| Crystal | System | Functional | Remark | Binding energy (positive if bound) relative to 2 separate atoms of interstitial H 4.6 Å into the amorphous Al2O3 (Fermi level at the VBM of amorphous HfO2) [eV] |
|---|---|---|---|---|
| an O vacancy with added 2 H near the interface of amorphous HfO2 on amorphous Al2O3 | 0.1 Å into the amorphous Al2O3 from interface 1 | HSE06 | one site in one model; a lower structure may be missing; the passivant doesn't stay bonded at the defect; includes a wider rearrangement of the stack; not checked against measurements | 0.45 |